Computed values

1T-HfS2 (P-3m1), at 4 GPa by rVV10 → calculated minimum direct band gap 1.597 eV